We ran revPBE+D3(BJ) on monoclinic Cu5CdO6 [Cm] and found that its calculated energy gap is 0.0 eV.